[perturbation theory for phonon-assisted absorption (PBEsol, moved to HSE06's band edges)] cubic AlSb: phonon-assisted optical absorption coefficient α at 0.2 eV above the band gap (T = 10 K) = 48.8 per cm, phonon-assisted α for ħω just above E_g = 170.4 per cm